DFT results

4H-SiC in P63mc, Ga(Si)-Mg(Si) complex, 4H polytype, charge -1, Cs symmetry, atom: the defect's Mg, with 4 C as neighbours by r²SCAN (remark: the ground state's spin is unsure) => Einstein wavenumber ν̃_E in the stiffest direction with the remaining atoms held fixed 389 1/cm, ν̃_E (intermediate-stiffness axis, all other atoms fixed) 347 1/cm, Einstein wavenumber along the softest principal axis (all other atoms fixed) 330 1/cm
2H-MoS2 in P63/mmc, C on S's site next to Re on Mo's site, 2H polytype, at the measured lattice, charge 0, Cs symmetry, atom: the defect's C, with 1 Re and 2 Mo as neighbours by r²SCAN => Einstein wavenumber ν̃_E in the stiffest direction with the remaining atoms held fixed 587 1/cm, ν̃_E (intermediate-stiffness axis, all other atoms fixed) 583 1/cm, Einstein wavenumber along the softest principal axis (all other atoms fixed) 564 1/cm
cubic GaP, Cd(Ga)-O(P) complex, charge 0, C3v symmetry, atom: the defect's O, with 3 Ga and 1 Cd as neighbours by r²SCAN => Einstein wavenumber ν̃_E in the stiffest direction with the remaining atoms held fixed 346 1/cm, ν̃_E (intermediate-stiffness axis, all other atoms fixed) 346 1/cm, Einstein wavenumber along the softest principal axis (all other atoms fixed) 290 1/cm
diamond-cubic Ge in Fd-3m, P(Ge)-Sb(Ge) complex, at the measured lattice, charge 0, C3v symmetry, atom: the defect's P, with 3 Ge as neighbours by r²SCAN => Einstein wavenumber ν̃_E in the stiffest direction with the remaining atoms held fixed 338 1/cm, ν̃_E (intermediate-stiffness axis, all other atoms fixed) 338 1/cm, Einstein wavenumber along the softest principal axis (all other atoms fixed) 165 1/cm
Si2N2O in Cmc21, Al(Si)-F(O) complex, charge 0, C1 symmetry, atom: the defect's Al, with 3 N and 1 F as neighbours by RPBE at r2SCAN's lattice => Einstein wavenumber ν̃_E in the stiffest direction with the remaining atoms held fixed 568 1/cm
α-Al2O3 in R-3c, Mg on Al's site next to N on O's site, charge +2, C1 symmetry, atom: the defect's N, with 2 O, 2 Al and 1 Mg as neighbours by r²SCAN => Einstein wavenumber ν̃_E in the stiffest direction with the remaining atoms held fixed 759 1/cm, ν̃_E (intermediate-stiffness axis, all other atoms fixed) 652 1/cm, Einstein wavenumber along the softest principal axis (all other atoms fixed) 561 1/cm
ordered Hf0.5Zr0.5O2 in Pc, Mg(Hf) defect, polar orthorhombic phase, Hf and Zr in alternate (001) planes, charge -1, C1 symmetry, atom: the defect's Mg, with 7 O as neighbours by PBEsol at r2SCAN's lattice => Einstein wavenumber ν̃_E in the stiffest direction with the remaining atoms held fixed 305 1/cm
2H-WSe2 in P63/mmc, vacancy of Se next to interstitial H, 2H polytype, at the measured lattice, charge 0, Cs symmetry, atom: the defect's H, with 2 W as neighbours by r²SCAN => Einstein wavenumber ν̃_E in the stiffest direction with the remaining atoms held fixed 1196 1/cm, ν̃_E (intermediate-stiffness axis, all other atoms fixed) 1166 1/cm, Einstein wavenumber along the softest principal axis (all other atoms fixed) 422 1/cm
baddeleyite (ZrO2), S(O) defect, charge +2, at a 3-fold site of O, C1 symmetry, atom: the defect's S, with 1 O and 3 Zr as neighbours by r²SCAN => Einstein wavenumber ν̃_E in the stiffest direction with the remaining atoms held fixed 467 1/cm, ν̃_E (intermediate-stiffness axis, all other atoms fixed) 352 1/cm, Einstein wavenumber along the softest principal axis (all other atoms fixed) 282 1/cm
wurtzite GaN, S(N)-Zn(Ga) complex, charge 0, Cs symmetry, atom: the defect's S, with 3 Ga and 1 Zn as neighbours by r²SCAN => Einstein wavenumber ν̃_E in the stiffest direction with the remaining atoms held fixed 389 1/cm, ν̃_E (intermediate-stiffness axis, all other atoms fixed) 385 1/cm, Einstein wavenumber along the softest principal axis (all other atoms fixed) 353 1/cm
ferroelectric orthorhombic HfO2, C(O)-F(O) complex, charge +1, at a 3-fold site of O, C1 symmetry, atom: the defect's C, with 1 O and 4 Hf as neighbours by r²SCAN (remark: the structure may be metastable in r2SCAN) => Einstein wavenumber ν̃_E in the stiffest direction with the remaining atoms held fixed 779 1/cm, ν̃_E (intermediate-stiffness axis, all other atoms fixed) 546 1/cm, Einstein wavenumber along the softest principal axis (all other atoms fixed) 441 1/cm
cubic Y2O3 in Ia-3, Al on Y's site next to Ca on Y's site, charge -1, C1 symmetry, atom: the defect's Al, with 4 O as neighbours by PBEsol at r2SCAN's lattice => Einstein wavenumber ν̃_E in the stiffest direction with the remaining atoms held fixed 422 1/cm
zinc-blende GaAs in F-43m, C on As's site next to S on As's site, charge 0, Cs symmetry, atom: the defect's C, with 4 Ga as neighbours by r²SCAN => Einstein wavenumber ν̃_E in the stiffest direction with the remaining atoms held fixed 566 1/cm, ν̃_E (intermediate-stiffness axis, all other atoms fixed) 550 1/cm, Einstein wavenumber along the softest principal axis (all other atoms fixed) 523 1/cm
hexagonal BN, N(B)-Vac(B) complex, at the measured lattice, charge +2, C2v symmetry, atom: the other of the defect's two N, with 1 N and 2 B as neighbours by GGA-PBEsol (remark: the defect's name may not fit its relaxed structure) => Einstein wavenumber ν̃_E in the stiffest direction with the remaining atoms held fixed 1023 1/cm
w-AlN, S(N)-Si(Al) complex, charge +1, Cs symmetry, atom: the defect's Si, with 3 N and 1 S as neighbours by PBEsol at r2SCAN's lattice => Einstein wavenumber ν̃_E in the stiffest direction with the remaining atoms held fixed 548 1/cm
diamond cubic Si in Fd-3m, Al(Si)-Cr(i) complex, charge +1, Cs but nearly C3v symmetry, atom: the defect's Al, with 4 Si and 1 Cr as neighbours by HSE06 at r2SCAN's lattice => highest single-atom vibrational wavenumber in a 64-site cell with one k-point and all other atoms frozen 449 1/cm